Relaxed structures from a DFT study of O at the Σ5 (001) twist grain boundary in fcc Rh

They can include metastable forms and reference structures, such as a clean host or a free molecule. Learned potentials proposed many of the starting structures, and made any amorphous part.

A periodic cell (ORh150), relaxed in r2SCAN with the first 20 atoms held:
151
Lattice="6.0093 6.0093 0 -6.0093 6.0093 0 -1.7949 2.9904 29.013" pbc="T T T"
Rh 1.199 3.612 0.053
Rh 1.199 9.621 0.053
Rh -1.803 6.61 1.849
Rh 4.206 6.611 1.849
Rh 0.623 1.818 2.097
Rh -0.586 4.186 2.097
Rh -4.228 5.393 2.096
Rh 1.781 5.392 2.096
Rh 0.623 7.827 2.097
Rh -3.02 9.035 2.098
Rh 2.989 9.035 2.098
Rh -0.586 10.195 2.097
Rh -1.814 4.178 28.816
Rh -4.18 5.386 28.814
Rh -3.021 7.82 28.818
Rh 2.988 7.82 28.818
Rh -5.389 9.029 28.817
Rh 0.62 9.029 28.817
Rh -1.814 10.187 28.816
Rh -4.18 11.394 28.814
Rh -1.205 2.374 3.906
Rh 1.204 3.591 3.947
Rh -2.399 4.805 3.91
Rh 3.609 4.806 3.909
Rh -0.012 5.997 3.909
Rh -3.593 7.19 3.908
Rh 2.417 7.191 3.909
Rh -1.206 8.383 3.906
Rh 1.204 9.599 3.946
Rh -0.012 12.006 3.909
Rh 0.601 1.762 5.815
Rh -0.607 4.176 5.816
Rh -4.201 5.384 5.819
Rh 1.807 5.383 5.82
Rh -1.8 6.578 5.815
Rh 4.208 6.578 5.816
Rh 0.603 7.773 5.814
Rh -2.996 8.979 5.815
Rh 3.015 8.98 5.816
Rh -0.606 10.185 5.814
Rh -1.193 2.355 7.71
Rh 1.197 3.558 7.714
Rh -2.405 4.759 7.711
Rh 0.003 5.965 7.711
Rh -3.598 7.168 7.714
Rh 2.411 7.171 7.711
Rh -1.192 8.364 7.706
Rh 1.203 9.569 7.712
Rh -2.408 10.763 7.708
Rh 0.003 11.969 7.709
Rh -0.599 4.152 9.608
Rh -4.199 5.348 9.614
Rh 1.804 5.344 9.602
Rh -1.799 6.54 9.608
Rh 4.204 6.532 9.591
Rh -5.4 7.748 9.605
Rh 0.611 7.753 9.609
Rh -3.003 8.946 9.603
Rh 2.998 8.96 9.609
Rh -0.592 10.156 9.599
Rh -1.211 2.318 11.46
Rh 1.219 3.532 11.501
Rh -2.414 4.737 11.52
Rh 0.024 5.933 11.514
Rh -3.597 7.123 11.525
Rh 2.4 7.123 11.502
Rh -1.197 8.335 11.49
Rh 1.199 9.556 11.525
Rh -2.399 10.724 11.493
Rh 0.02 11.937 11.506
Rh -0.625 4.069 13.301
Rh 4.239 6.533 13.301
Rh 0.584 7.735 13.341
Rh -5.419 7.762 13.315
Rh 2.987 8.916 13.345
Rh -1.754 6.528 13.355
Rh -2.987 8.91 13.359
Rh -0.611 10.131 13.356
Rh 1.887 5.33 13.482
Rh -4.203 5.365 13.581
Rh -1.312 2.232 15.223
Rh 0.05 5.359 15.292
Rh -1.21 8.48 15.417
Rh -3.616 9.693 15.636
Rh 2.385 9.774 15.643
Rh 0.002 10.916 15.639
Rh -2.479 6.124 15.682
Rh -4.794 7.26 15.65
Rh 1.317 7.441 15.686
Rh -2.461 12.016 15.657
O -0.582 3.754 16.223
Rh -4.242 5.512 17.548
Rh 1.775 5.496 17.489
Rh -0.596 6.725 17.491
Rh -2.978 7.89 17.514
Rh 3.041 7.903 17.503
Rh -5.312 9.048 17.55
Rh 0.602 9.119 17.507
Rh -1.812 10.271 17.484
Rh -0.615 12.699 17.491
Rh -1.904 4.342 17.57
Rh -1.197 2.467 19.419
Rh 0 4.886 19.41
Rh -2.398 6.095 19.427
Rh -4.812 7.283 19.431
Rh 1.193 7.284 19.398
Rh -1.201 8.495 19.419
Rh -3.596 9.687 19.416
Rh 2.396 9.678 19.423
Rh -0.018 10.88 19.418
Rh -2.398 12.088 19.396
Rh -1.805 4.262 21.303
Rh -4.206 5.461 21.312
Rh 1.806 5.466 21.308
Rh -0.594 6.669 21.312
Rh -3.005 7.869 21.315
Rh 2.999 7.861 21.3
Rh -5.407 9.078 21.307
Rh 0.595 9.071 21.308
Rh -1.806 10.274 21.309
Rh -0.601 12.675 21.312
Rh 0.007 4.85 23.205
Rh -2.403 6.043 23.202
Rh -4.808 7.259 23.203
Rh 1.204 7.259 23.201
Rh -7.216 8.453 23.2
Rh -1.209 8.452 23.204
Rh -3.607 9.659 23.206
Rh 2.407 9.652 23.202
Rh 0.009 10.857 23.205
Rh -2.402 12.055 23.202
Rh -1.791 4.234 25.096
Rh -4.207 5.441 25.097
Rh -0.599 6.637 25.095
Rh -3.001 7.83 25.094
Rh 3.009 7.831 25.096
Rh -5.417 9.038 25.098
Rh 0.595 9.038 25.098
Rh -1.792 10.243 25.099
Rh -4.206 11.452 25.099
Rh -0.6 12.645 25.095
Rh -0.002 4.832 27.006
Rh -2.388 6.023 27.004
Rh -4.817 7.216 27.004
Rh 1.192 7.216 27.005
Rh -7.204 8.409 27.006
Rh -1.194 8.409 27.005
Rh -3.603 9.623 26.967
Rh 2.407 9.624 26.967
Rh -0.001 10.842 27.007
Rh -2.388 12.033 27.004

A periodic cell (ORh150), relaxed in r2SCAN with the first 20 atoms held:
151
Lattice="6.0093 6.0093 0 -6.0093 6.0093 0 -1.7949 2.9904 29.013" pbc="T T T"
Rh 1.199 3.612 0.053
Rh 1.199 9.621 0.053
Rh -1.803 6.61 1.849
Rh 4.206 6.611 1.849
Rh 0.623 1.818 2.097
Rh -0.586 4.186 2.097
Rh -4.228 5.393 2.096
Rh 1.781 5.392 2.096
Rh 0.623 7.827 2.097
Rh -3.02 9.035 2.098
Rh 2.989 9.035 2.098
Rh -0.586 10.195 2.097
Rh -1.814 4.178 28.816
Rh -4.18 5.386 28.814
Rh -3.021 7.82 28.818
Rh 2.988 7.82 28.818
Rh -5.389 9.029 28.817
Rh 0.62 9.029 28.817
Rh -1.814 10.187 28.816
Rh -4.18 11.394 28.814
Rh -1.189 2.39 3.906
Rh 1.22 3.605 3.947
Rh -2.384 4.821 3.908
Rh 3.626 4.822 3.91
Rh 0.004 6.011 3.911
Rh -3.576 7.206 3.908
Rh 2.434 7.204 3.908
Rh -1.19 8.399 3.907
Rh 1.219 9.614 3.947
Rh 0.005 12.021 3.91
Rh 0.634 1.795 5.819
Rh -0.574 4.206 5.819
Rh -4.171 5.412 5.816
Rh 1.839 5.414 5.82
Rh -1.769 6.61 5.816
Rh 4.243 6.608 5.816
Rh 0.633 7.802 5.817
Rh -2.966 9.011 5.814
Rh 3.049 9.008 5.81
Rh -0.577 10.215 5.818
Rh -1.145 2.404 7.71
Rh 1.244 3.599 7.721
Rh -2.358 4.802 7.708
Rh 0.049 6 7.71
Rh -3.555 7.209 7.71
Rh 2.462 7.217 7.712
Rh -1.15 8.411 7.705
Rh 1.254 9.612 7.705
Rh -2.363 10.813 7.714
Rh 0.051 12.017 7.71
Rh -0.539 4.21 9.626
Rh -4.132 5.407 9.602
Rh 1.86 5.412 9.603
Rh -1.746 6.592 9.598
Rh 4.278 6.61 9.606
Rh -5.341 7.801 9.625
Rh 0.666 7.805 9.589
Rh -2.946 9.005 9.598
Rh 3.071 9.023 9.605
Rh -0.522 10.219 9.593
Rh -1.122 2.373 11.531
Rh 1.288 3.642 11.518
Rh -2.351 4.798 11.534
Rh 0.075 5.995 11.528
Rh -3.504 7.209 11.511
Rh 2.432 7.305 11.472
Rh -1.104 8.376 11.471
Rh 1.274 9.638 11.506
Rh -2.271 10.715 11.451
Rh 0.109 12.023 11.527
O 3.149 6.027 12.797
Rh -5.184 7.925 13.326
Rh -0.492 10.139 13.338
Rh -0.607 4.147 13.36
Rh -1.711 6.608 13.382
Rh 0.644 7.826 13.369
Rh -2.851 8.994 13.377
Rh 3.078 9.004 13.383
Rh -4.147 5.399 13.601
Rh -1.253 12.664 13.735
Rh 1.627 5.298 13.8
Rh -1.259 8.408 15.44
Rh -1.298 2.485 15.539
Rh -0.093 4.835 15.718
Rh -2.505 5.994 15.664
Rh -4.906 7.188 15.674
Rh 1.134 7.194 15.704
Rh -3.722 9.588 15.672
Rh 2.281 9.627 15.659
Rh -0.101 10.858 15.668
Rh -2.557 11.988 15.718
Rh -1.913 4.203 17.526
Rh -4.301 5.409 17.528
Rh -0.699 6.625 17.512
Rh -3.08 7.803 17.496
Rh 2.916 7.823 17.519
Rh -5.51 9.004 17.517
Rh 0.499 9.016 17.497
Rh -1.891 10.196 17.499
Rh -0.694 12.639 17.504
Rh 1.702 5.394 17.558
Rh -1.282 2.4 19.42
Rh -0.096 4.799 19.425
Rh -2.478 6.014 19.421
Rh -4.881 7.214 19.414
Rh 1.123 7.213 19.417
Rh -1.277 8.415 19.408
Rh -3.677 9.602 19.412
Rh 2.321 9.61 19.418
Rh -0.086 10.816 19.408
Rh -2.473 12.015 19.413
Rh -1.871 4.203 21.31
Rh -4.27 5.407 21.312
Rh 1.74 5.404 21.307
Rh -0.659 6.608 21.313
Rh -3.065 7.806 21.308
Rh 2.943 7.801 21.307
Rh -5.47 9.014 21.308
Rh 0.537 9.014 21.304
Rh -1.866 10.215 21.306
Rh -0.654 12.617 21.312
Rh -0.039 4.802 23.205
Rh -2.448 5.999 23.206
Rh -4.853 7.215 23.206
Rh 1.155 7.213 23.205
Rh -7.264 8.408 23.201
Rh -1.255 8.409 23.201
Rh -3.65 9.611 23.201
Rh 2.358 9.609 23.202
Rh -0.04 10.812 23.205
Rh -2.448 12.009 23.204
Rh -1.823 4.202 25.098
Rh -4.239 5.41 25.097
Rh -0.632 6.605 25.095
Rh -3.034 7.799 25.097
Rh 2.977 7.8 25.096
Rh -5.446 9.007 25.098
Rh 0.563 9.006 25.099
Rh -1.823 10.212 25.097
Rh -4.238 11.422 25.097
Rh -0.631 12.615 25.095
Rh -0.016 4.816 27.005
Rh -2.404 6.007 27.004
Rh -4.835 7.201 27.006
Rh 1.174 7.2 27.007
Rh -7.219 8.393 27.006
Rh -1.211 8.393 27.006
Rh -3.618 9.608 26.967
Rh 2.392 9.608 26.968
Rh -0.016 10.825 27.006
Rh -2.404 12.017 27.003

A periodic cell (ORh150), relaxed in r2SCAN with the first 20 atoms held:
151
Lattice="6.0093 6.0093 0 -6.0093 6.0093 0 -1.7949 2.9904 29.013" pbc="T T T"
Rh 1.199 3.612 0.053
Rh 1.199 9.621 0.053
Rh -1.803 6.61 1.849
Rh 4.206 6.611 1.849
Rh 0.623 1.818 2.097
Rh -0.586 4.186 2.097
Rh -4.228 5.393 2.096
Rh 1.781 5.392 2.096
Rh 0.623 7.827 2.097
Rh -3.02 9.035 2.098
Rh 2.989 9.035 2.098
Rh -0.586 10.195 2.097
Rh -1.814 4.178 28.816
Rh -4.18 5.386 28.814
Rh -3.021 7.82 28.818
Rh 2.988 7.82 28.818
Rh -5.389 9.029 28.817
Rh 0.62 9.029 28.817
Rh -1.814 10.187 28.816
Rh -4.18 11.394 28.814
Rh -1.207 2.373 3.905
Rh 1.201 3.591 3.946
Rh -2.403 4.804 3.91
Rh 3.609 4.805 3.911
Rh -0.014 5.996 3.91
Rh -3.595 7.191 3.909
Rh 2.415 7.19 3.908
Rh -1.207 8.384 3.907
Rh 1.203 9.6 3.948
Rh -0.014 12.006 3.908
Rh 0.597 1.762 5.818
Rh -0.613 4.171 5.811
Rh -4.206 5.384 5.821
Rh 1.801 5.386 5.817
Rh -1.805 6.577 5.818
Rh 4.206 6.577 5.819
Rh 0.598 7.773 5.817
Rh -2.997 8.979 5.815
Rh 3.011 8.977 5.815
Rh -0.608 10.188 5.814
Rh -1.196 2.355 7.711
Rh 1.195 3.556 7.71
Rh -2.411 4.752 7.711
Rh -0.004 5.954 7.703
Rh -3.608 7.17 7.71
Rh 2.408 7.168 7.712
Rh -1.197 8.37 7.705
Rh 1.196 9.57 7.717
Rh -2.418 10.769 7.709
Rh -0.008 11.973 7.718
Rh -0.594 4.144 9.605
Rh 1.799 5.336 9.603
Rh -4.205 5.355 9.603
Rh -1.81 6.547 9.585
Rh 4.195 6.546 9.619
Rh 0.603 7.735 9.593
Rh -5.406 7.752 9.625
Rh 3.004 8.945 9.613
Rh -3.025 8.96 9.603
Rh -0.612 10.162 9.597
Rh -1.233 2.324 11.531
Rh 1.191 3.56 11.537
Rh -2.308 4.785 11.471
Rh 0.023 5.942 11.506
Rh -3.623 7.14 11.526
Rh 2.406 7.105 11.525
Rh -1.241 8.317 11.47
Rh 1.096 9.486 11.451
Rh -2.403 10.721 11.512
Rh 0.034 11.938 11.516
O 2.42 10.076 12.793
Rh 0.523 7.71 13.337
Rh -1.691 12.4 13.331
Rh -0.614 4.137 13.385
Rh -1.793 6.572 13.368
Rh -5.468 7.823 13.362
Rh -3.005 8.924 13.38
Rh -0.622 10.067 13.377
Rh 1.791 5.351 13.603
Rh 3.053 8.471 13.728
Rh -4.318 5.587 13.799
Rh -1.193 8.462 15.436
Rh -1.114 2.489 15.535
Rh 0.023 4.918 15.663
Rh -2.409 6.067 15.705
Rh -4.768 7.297 15.716
Rh 1.259 7.297 15.659
Rh -3.611 9.706 15.664
Rh 2.383 9.761 15.718
Rh -0.015 10.921 15.677
Rh -2.413 12.104 15.681
Rh -1.782 4.285 17.52
Rh 1.814 5.492 17.529
Rh -0.586 6.704 17.492
Rh -2.979 7.903 17.514
Rh 3.033 7.897 17.506
Rh -5.4 9.114 17.527
Rh 0.595 9.091 17.498
Rh -1.801 10.281 17.496
Rh -0.599 12.714 17.516
Rh -4.21 5.502 17.559
Rh -1.194 2.476 19.42
Rh 0.005 4.884 19.419
Rh -2.389 6.082 19.415
Rh -4.804 7.297 19.426
Rh 1.211 7.288 19.409
Rh -1.187 8.481 19.408
Rh -3.591 9.682 19.422
Rh 2.412 9.676 19.413
Rh -0.003 10.879 19.412
Rh -2.388 12.086 19.412
Rh -1.802 4.262 21.307
Rh -4.199 5.464 21.307
Rh 1.812 5.466 21.312
Rh -0.588 6.666 21.31
Rh -2.996 7.863 21.309
Rh 3.014 7.858 21.307
Rh -5.402 9.075 21.31
Rh 0.61 9.07 21.307
Rh -1.796 10.27 21.309
Rh -0.589 12.673 21.313
Rh 0.012 4.847 23.204
Rh -2.396 6.044 23.204
Rh -4.802 7.256 23.205
Rh 1.208 7.257 23.206
Rh -7.21 8.453 23.201
Rh -1.2 8.453 23.201
Rh -3.599 9.654 23.203
Rh 2.411 9.653 23.201
Rh 0.014 10.855 23.204
Rh -2.395 12.052 23.206
Rh -1.788 4.233 25.097
Rh -4.201 5.441 25.098
Rh -0.596 6.636 25.096
Rh -2.997 7.83 25.095
Rh 3.013 7.829 25.095
Rh -5.411 9.036 25.098
Rh 0.599 9.037 25.098
Rh -1.788 10.243 25.099
Rh -4.203 11.45 25.098
Rh -0.595 12.645 25.095
Rh 0.001 4.831 27.007
Rh -2.385 6.022 27.005
Rh -4.815 7.216 27.005
Rh 1.194 7.215 27.006
Rh -7.203 8.409 27.005
Rh -1.193 8.409 27.006
Rh -3.601 9.623 26.967
Rh 2.409 9.623 26.967
Rh 0.002 10.841 27.007
Rh -2.385 12.032 27.005

A periodic cell (ORh149), relaxed in r2SCAN with the first 20 atoms held:
150
Lattice="6.0093 6.0093 0 -6.0093 6.0093 0 -1.7949 2.9904 29.013" pbc="T T T"
Rh 1.199 3.612 0.053
Rh 1.199 9.621 0.053
Rh -1.803 6.61 1.849
Rh 4.206 6.611 1.849
Rh 0.623 1.818 2.097
Rh -0.586 4.186 2.097
Rh -4.228 5.393 2.096
Rh 1.781 5.392 2.096
Rh 0.623 7.827 2.097
Rh -3.02 9.035 2.098
Rh 2.989 9.035 2.098
Rh -0.586 10.195 2.097
Rh -1.814 4.178 28.816
Rh -4.18 5.386 28.814
Rh -3.021 7.82 28.818
Rh 2.988 7.82 28.818
Rh -5.389 9.029 28.817
Rh 0.62 9.029 28.817
Rh -1.814 10.187 28.816
Rh -4.18 11.394 28.814
Rh -1.216 2.396 3.917
Rh -2.41 4.825 3.919
Rh 3.598 4.827 3.918
Rh -0.024 6.019 3.916
Rh -3.605 7.211 3.918
Rh 2.403 7.213 3.919
Rh -1.216 8.407 3.917
Rh -0.025 12.028 3.916
Rh 1.192 3.611 3.957
Rh 1.193 9.622 3.956
Rh 0.577 1.805 5.832
Rh -0.628 4.218 5.831
Rh -4.224 5.428 5.834
Rh 1.782 5.427 5.836
Rh -1.823 6.62 5.832
Rh 4.184 6.62 5.834
Rh 0.578 7.818 5.832
Rh -3.019 9.024 5.83
Rh 2.992 9.023 5.834
Rh -0.629 10.23 5.83
Rh -1.228 2.414 7.738
Rh 1.165 3.622 7.737
Rh -2.435 4.823 7.733
Rh -0.032 6.027 7.734
Rh -3.633 7.236 7.73
Rh 2.373 7.233 7.737
Rh -1.227 8.43 7.731
Rh 1.165 9.635 7.739
Rh -2.443 10.827 7.734
Rh -0.032 12.033 7.735
Rh -0.638 4.24 9.637
Rh -4.249 5.434 9.635
Rh 1.76 5.423 9.642
Rh -1.853 6.634 9.631
Rh 4.164 6.62 9.63
Rh -5.434 7.83 9.641
Rh 0.558 7.833 9.641
Rh -3.053 9.038 9.644
Rh 2.956 9.047 9.627
Rh -0.645 10.239 9.643
Rh -1.252 2.429 11.495
Rh -2.458 4.843 11.539
Rh -0.045 6.041 11.539
Rh 2.354 7.229 11.519
Rh 1.156 9.655 11.542
Rh -0.033 12.031 11.539
Rh 1.158 3.624 11.563
Rh -3.65 7.242 11.571
Rh -1.291 8.456 11.551
Rh -2.465 10.831 11.565
Rh 2.972 9.011 13.348
Rh -0.696 4.203 13.384
Rh -1.831 6.649 13.362
Rh 4.188 6.665 13.352
Rh -5.493 7.84 13.366
Rh 0.532 7.887 13.363
Rh -0.679 10.239 13.382
Rh 1.695 5.551 13.476
Rh -4.235 5.415 13.59
Rh -3.071 8.938 13.649
O -3.712 10.355 14.911
Rh -1.165 2.329 15.424
Rh -1.134 8.392 15.461
Rh -4.665 7.193 15.607
Rh 1.269 7.177 15.65
Rh 0.164 4.742 15.668
Rh -2.311 5.931 15.653
Rh 2.446 9.594 15.669
Rh 0.084 10.803 15.659
Rh -2.42 11.86 15.65
Rh -2.931 7.806 17.438
Rh -0.548 12.597 17.434
Rh -1.711 4.147 17.452
Rh -4.139 5.388 17.492
Rh -0.537 6.586 17.474
Rh 3.079 7.771 17.468
Rh -5.331 8.962 17.47
Rh 0.643 8.979 17.479
Rh -1.752 10.147 17.471
Rh 1.865 5.365 17.551
Rh -1.146 2.363 19.375
Rh 0.044 4.768 19.381
Rh -2.341 5.98 19.371
Rh -4.754 7.183 19.373
Rh 1.252 7.188 19.383
Rh -1.148 8.376 19.381
Rh -3.547 9.564 19.371
Rh 2.467 9.579 19.373
Rh 0.055 10.791 19.376
Rh -2.333 11.988 19.378
Rh -1.767 4.19 21.273
Rh -4.172 5.375 21.271
Rh 1.853 5.38 21.277
Rh -0.551 6.579 21.285
Rh -2.962 7.775 21.277
Rh 3.064 7.786 21.27
Rh -5.367 8.99 21.277
Rh 0.65 8.98 21.272
Rh -1.758 10.185 21.274
Rh -0.549 12.592 21.286
Rh 0.041 4.785 23.179
Rh -2.37 5.979 23.182
Rh -4.773 7.193 23.181
Rh 1.24 7.193 23.18
Rh -7.181 8.393 23.18
Rh -1.171 8.387 23.174
Rh -3.569 9.59 23.175
Rh 2.437 9.59 23.177
Rh 0.04 10.792 23.184
Rh -2.365 11.992 23.179
Rh -1.77 4.19 25.082
Rh -4.183 5.397 25.081
Rh -0.576 6.592 25.082
Rh -2.977 7.786 25.077
Rh 3.033 7.788 25.079
Rh -5.39 8.996 25.079
Rh 0.619 8.993 25.08
Rh -1.769 10.198 25.08
Rh -4.181 11.408 25.079
Rh -0.577 12.602 25.082
Rh 0.012 4.807 26.997
Rh -2.376 6.001 26.994
Rh -4.805 7.196 26.996
Rh 1.204 7.195 26.994
Rh -7.193 8.387 26.997
Rh -1.184 8.387 26.997
Rh -3.59 9.602 26.957
Rh 2.418 9.602 26.959
Rh 0.011 10.817 26.995
Rh -2.376 12.01 26.997

A periodic cell (ORh149), relaxed in r2SCAN with the first 20 atoms held:
150
Lattice="6.0093 6.0093 0 -6.0093 6.0093 0 -1.7949 2.9904 29.013" pbc="T T T"
Rh 1.199 3.612 0.053
Rh 1.199 9.621 0.053
Rh -1.803 6.61 1.849
Rh 4.206 6.611 1.849
Rh 0.623 1.818 2.097
Rh -0.586 4.186 2.097
Rh -4.228 5.393 2.096
Rh 1.781 5.392 2.096
Rh 0.623 7.827 2.097
Rh -3.02 9.035 2.098
Rh 2.989 9.035 2.098
Rh -0.586 10.195 2.097
Rh -1.814 4.178 28.816
Rh -4.18 5.386 28.814
Rh -3.021 7.82 28.818
Rh 2.988 7.82 28.818
Rh -5.389 9.029 28.817
Rh 0.62 9.029 28.817
Rh -1.814 10.187 28.816
Rh -4.18 11.394 28.814
Rh -1.222 2.398 3.916
Rh -2.415 4.827 3.917
Rh 3.592 4.829 3.919
Rh -0.029 6.02 3.912
Rh -3.609 7.213 3.919
Rh 2.398 7.214 3.918
Rh -1.22 8.41 3.918
Rh -0.03 12.029 3.914
Rh 1.188 3.611 3.957
Rh 1.188 9.624 3.956
Rh 0.567 1.808 5.833
Rh -0.638 4.22 5.829
Rh -4.233 5.432 5.833
Rh 1.773 5.43 5.834
Rh -1.831 6.621 5.832
Rh 4.172 6.626 5.831
Rh 0.567 7.819 5.828
Rh -3.028 9.026 5.833
Rh 2.979 9.028 5.832
Rh -0.638 10.234 5.833
Rh -1.251 2.414 7.736
Rh 1.148 3.626 7.738
Rh -2.443 4.82 7.737
Rh 3.55 4.828 7.735
Rh -0.044 6.031 7.728
Rh -3.642 7.238 7.731
Rh 2.35 7.244 7.742
Rh -1.24 8.436 7.731
Rh 1.153 9.646 7.739
Rh -0.047 12.038 7.726
Rh -0.659 4.25 9.638
Rh -4.275 5.427 9.63
Rh 1.739 5.441 9.641
Rh -1.861 6.631 9.629
Rh 4.146 6.632 9.629
Rh -5.464 7.84 9.626
Rh 0.542 7.833 9.644
Rh 2.931 9.046 9.636
Rh -3.073 9.054 9.64
Rh -0.664 10.247 9.637
Rh -1.251 2.437 11.502
Rh 1.152 3.671 11.546
Rh -2.486 4.849 11.538
Rh -3.682 7.236 11.481
Rh 2.331 7.215 11.545
Rh -1.315 8.465 11.528
Rh -0.061 12.027 11.531
Rh -0.082 6.059 11.569
Rh 1.114 9.648 11.552
Rh -2.499 10.821 11.578
Rh 4.188 6.673 13.336
Rh -5.482 7.891 13.316
Rh 2.962 9.011 13.337
Rh -0.715 4.267 13.385
Rh -1.976 6.77 13.374
Rh 0.504 7.861 13.377
Rh -0.769 10.198 13.408
Rh -4.294 5.351 13.554
Rh 1.756 5.447 13.556
O -3.692 8.159 14.212
Rh -1.144 2.381 15.424
Rh -1.055 8.367 15.473
Rh -3.436 9.662 15.471
Rh 0.132 4.776 15.647
Rh -4.668 7.076 15.608
Rh 1.329 7.152 15.631
Rh -2.303 11.958 15.63
Rh -2.287 5.897 15.656
Rh 2.465 9.591 15.67
Rh 0.111 10.775 15.668
Rh -5.313 8.968 17.445
Rh -0.502 12.594 17.45
Rh -1.703 4.136 17.479
Rh 1.919 5.34 17.474
Rh -4.114 5.368 17.521
Rh -0.498 6.565 17.47
Rh -2.887 7.772 17.459
Rh 3.109 7.762 17.466
Rh 0.681 8.964 17.492
Rh -1.719 10.152 17.458
Rh -1.112 2.355 19.37
Rh 0.082 4.762 19.37
Rh -2.315 5.972 19.378
Rh -4.73 7.182 19.373
Rh 1.279 7.173 19.38
Rh -1.123 8.37 19.381
Rh -3.525 9.561 19.37
Rh 2.484 9.561 19.383
Rh 0.068 10.783 19.38
Rh -2.33 11.977 19.387
Rh -1.741 4.176 21.273
Rh -4.144 5.375 21.28
Rh -0.531 6.573 21.28
Rh -2.94 7.772 21.279
Rh 3.076 7.774 21.278
Rh -5.344 8.982 21.278
Rh 0.664 8.982 21.275
Rh -1.743 10.18 21.278
Rh -4.141 11.381 21.28
Rh -0.533 12.585 21.282
Rh 0.058 4.781 23.18
Rh -2.353 5.976 23.182
Rh -4.759 7.187 23.182
Rh 1.251 7.189 23.182
Rh -7.166 8.387 23.179
Rh -1.158 8.383 23.179
Rh -3.556 9.585 23.18
Rh 2.456 9.586 23.177
Rh 0.057 10.786 23.18
Rh -2.351 11.985 23.181
Rh -1.759 4.187 25.083
Rh -4.173 5.394 25.081
Rh -0.566 6.589 25.081
Rh -2.968 7.783 25.079
Rh 3.043 7.785 25.079
Rh -5.381 8.99 25.081
Rh 0.629 8.989 25.081
Rh -1.759 10.195 25.082
Rh -4.172 11.405 25.08
Rh -0.566 12.598 25.081
Rh 0.016 4.807 26.996
Rh -2.37 5.999 26.996
Rh -4.799 7.193 26.995
Rh 1.211 7.193 26.995
Rh -7.188 8.385 26.998
Rh -1.179 8.385 26.997
Rh -3.587 9.601 26.958
Rh 2.422 9.601 26.959
Rh 0.016 10.815 26.997
Rh -2.371 12.008 26.997
